distorted cubic TaN(100) without adsorbates, surface Ta atom (bonded to 5 N, and to O of the adsorbate; 0.5 Å below the adsorbate-free surface's top heavy atom) beside reacted acetic acid (split into C2H3O (on Ta) and OH (on Ta)), adsorbed at an areal density of 0.65/nm² by PBEsol ΔSCF on r2SCAN+rVV10 geometries (remark: its lab check passed, but had no case like this; the thin slab distorts; the surface is metastable, as it has a lower form; the slab is probably too thin, so it may be 0.4 eV off; other products may be lower) => Ta 4f7/2 core-level shift with respect to the substrate line 0.28 eV